First-principles data

Formula; Symmetry; System; Method; Remark; Result
Σ19 (331) twin boundary in B20 CoSi; -; -; r²SCAN; "not checked against measurements; r2SCAN probably overstates its magnetism; the boundary was relaxed in a higher electronic state"; work of separation of the interface 3.19 J m⁻²
t-HfO2:Nd (P42/nmc) with 12.5% Nd on the cation sublattice and 3.12% charge-compensating V_O on the O sublattice; -; stress-free, one quasi-random Hf28Nd4O62 cell; DFT-LDA; "not checked against measurements; the tetragonal cell is distorted, and is tetragonal only on average"; "minimum pseudocubic lattice parameter 5.068 angstrom; length of the middle pseudocubic axis 5.072 angstrom; longest pseudocubic lattice parameter 5.100 angstrom"
Pb segregated at the Σ9 (221)[1-10] symmetric tilt grain boundary in fcc Al; -; substituting for Al 1.8 Å from the boundary plane, one solute atom per 0.96 nm²; r²SCAN; this method missed its lab check; solute binding energy relative to a substitutional site in bulk Al, negative if bound -0.64 eV
amorphous InGaZnO4 of low density (5.53 g/cm³); -; "In atom (neighbours O at 2.01, 2.02, 2.10 and 2.24 Å; nearest metal Zn at 3.09 Å; 2.17 Å from the defect) at an O vacancy (charge +2; the missing O was bonded to 2 In and 1 Ga; nearest metals In at 2.2 Å, Ga at 2.3 Å, In at 2.4 Å, In at 3.3 Å and Ga at 3.6 Å)"; r²SCAN; "such values missed their lab check, which had only other elements; a learned potential made the glass"; "¹¹⁵In quadrupolar coupling constant C_Q 400 MHz; quadrupole asymmetry parameter η 0.70"
hydroxylated α-Al2O3(0001) with a bridging OH density of 15.3 nm⁻²; -; "loss peak (mostly the O-H stretch of OH bonded to two Al; the higher in wavenumber of 2 such) in the infrared difference spectrum (after less before, reacting groups only, field normal to the surface, 20 cm-1 line width) of the step O-H* + O-HfCl3* → (O)2HfCl2* + HCl (earlier: HfCl4 binds at O-H and loses Cl as HCl), 1.4 nm² cell"; r²SCAN+rVV10; "not checked against measurements; the product may have lower forms"; per-cell reduction in infrared intensity I_IR, from peak height as a single-line equivalent 14 km/mol
freestanding monolayer 2H-WSe2 with CH at the Se site; -; -; rev-vdW-DF2; "depends on the cell's size; not checked against measurements"; formation energy when neutral (from graphite, H2 gas and solid Se) 1.93 eV
gaseous MoFCl4; -; -; PBE0-D3(BJ); -; "d(Mo-F), centre to ligand 1.805 angstrom; shortest centre–ligand Mo–Cl bond length 2.216 angstrom; max. Mo-Cl bond length (central atom to ligand) 2.291 angstrom; intrinsic atomic orbital charge on the central Mo 1.41 e; net Bader charge on the Mo center 2.27 e"
Ru(CO)3⁺ + H + 2e⁻ channel in electron ionization of gaseous RuH(CO)3; -; -; r²SCAN-D4//ωB97X-D3(BJ); not checked against measurements; thermodynamic threshold energy at 0 K 10.27 eV
dried amorphous SiO2, with strained, exposed Si and 1.4 free OH per nm²; -; "surface Si atom (bonded to 4 O, and to N of the adsorbate; 1.5 Å below the adsorbate-free surface's top heavy atom) beside intact adsorbed SiMe3(NMe2), coverage 0.69 per nm²"; r²SCAN ΔSCF on r²SCAN+rVV10 geometries; "its lab check passed, but had no case like this; one small patch, and a learned potential made the glass; the surface is metastable, as it has a lower form"; "BE(Si 2p3/2) relative to E_vac of the surface prior to adsorption (single-line experimental calibration) 108.98 eV; Si 2p3/2 chemical shift referenced to the substrate's own Si 2p3/2 line 0.17 eV; Si 2p3/2 CLS in the initial-state approximation, relative to the substrate peak 0.60 eV; ΔBE_final(Si 2p3/2) vs. substrate peak -0.43 eV"
copper; Fm-3m; migration of a substitutional Zr impurity atom into a neighboring V_Cu, 2.53 Å jump with fractional vector 0, 0.5, 0.5; LAK + a wind-force scattering model; "the same calculation in r2SCAN missed its lab check; may depend on the cell's size"; electron-wind coefficient K = Z*_wind ρ for current along the jump (negative for a push along the electron flow) -243 uOhm cm
TiN(111) with θ(O) = 1 at the next N sites and θ(H) = 1/3 on top of the O; -; reaction O-H* + RuCpEt(CO)2 → O-RuEt(CO)2* + CpH (RuCpEt(CO)2 = dicarbonyl(cyclopentadienyl)(ethyl)ruthenium), 0.93 nm² cell, gas at 10 Pa; transition-state theory on optB88-vdW//r²SCAN+rVV10; "r2SCAN+rVV10 missed its lab check on sticking probabilities; from a constrained structure, not a true saddle; with estimated vibrations"; "activation energy for reaction out of the adsorbed state from the Arrhenius equation at 250 °C 1.45 eV; common logarithm of the forward reaction rate coefficient (per second, from the adsorbed state) at 250 °C -2.3; log10 of the reactive uptake coefficient at 250 °C -11.9"
amorphous InGaZnO_x (In/Ga/Zn molar ratio 1/4/1); -; "O atom (bonded to 2 In and 1 Ga; 1.58 Å from the defect) at interstitial H (charge -1; as a hydroxyl; nearest metals Ga at 2.4 Å, Zn at 2.6 Å, In at 2.8 Å, In at 2.9 Å and Ga at 3.2 Å)"; r²SCAN; "not checked against measurements; a learned potential made the glass; metals trap two of the electrons, and in HSE06 such forms are almost never as stable as charge +1; without the cell's charged background, about 0.2 eV higher per unit of positive charge; with the core hole its sign may differ"; "initial-state contribution to the O 1s binding energy shift from the average over O atoms in the defect-free film -0.25 eV; O 1s binding energy shift in the initial-state approximation, relative to the same atom without the defect -0.37 eV"
amorphous In-Ga-Zn oxide (In:Ga:Zn = 2:1:1); -; "Zn atom (bonded to 4 O; 3.19 Å from the defect) at an O vacancy (charge +2; the missing O was bonded to 1 In and 2 Ga; nearest metals In at 2.1 Å, Ga at 2.6 Å, Ga at 2.7 Å, Zn at 3.2 Å and In at 3.3 Å)"; r²SCAN; "such values missed their lab check; a learned potential made the glass"; "electric quadrupole interaction constant C_Q(⁶⁷Zn) 28.5 MHz; quadrupole asymmetry parameter η 0.83"
splitting of surface-bound SiHOCH(CH2N(CH3)2)(CH3) into surface-bound SiOCH(CH2N(CH3)2)(CH3) and one H adatom on the NiSi2(111) slab terminated by silicon; -; -; harmonic transition-state theory on rev-vdW-DF2; this method missed its lab check on barriers; "decadic logarithm of the forward rate coefficient in s⁻¹ at 200 °C 11.1; decadic logarithm of the forward rate coefficient in s⁻¹ at 300 °C 11.4; decadic logarithm of the forward rate coefficient in s⁻¹ at 400 °C 11.7; log10 of the site-normalized backward rate constant in s⁻¹ at unit coverages, 300 °C 10.3"
Ru(0001) with a quarter monolayer of atomic oxygen adsorbed at hcp hollows in a (2×2) arrangement; -; "Cl atom (bonded to Ru of the surface; one of 3 alike) of reacted InCl3 (split into In (on Ru) and 3 × Cl (on Ru)), coverage 0.99 per nm²"; RPBE ΔSCF on r²SCAN+rVV10 geometries; "not checked against measurements; other products may be lower"; Cl 2p3/2 binding energy shift relative to Cl bonded to In in gas-phase InCl3 (work function of the adsorbate-free surface added) -3.44 eV
Cd at the (10-12)[1-210] symmetric tilt grain boundary in hcp Ti; -; one solute atom per 0.81 nm²; r²SCAN; "this method missed its lab check; the host has moments that may be an artifact"; solute segregation energy to the lowest-energy site from a substitutional site in bulk Ti (negative if bound) -0.14 eV